Computed values

1. Heusler Cu2HfAl in Fm-3m: r2SCAN room-temperature resistivity 12.8 uOhm cm
2. MgCaH in P4/nmm: PBEsol room-temperature resistivity 19.3 uOhm cm